Computed values

Crystal & Symmetry & Theory & Remark & Mixing energy relative to Ba2Ag2CoO2Se2 and Ba2Ag2ZnO2Se2 in the I4/mmm structure [meV per atom] \\
\hline
Ag4Ba4CoO4Se4Zn & Cmmm & DFT-r2SCAN & doubtful: the cell and its end members may not have kept one structure & -4.662 \\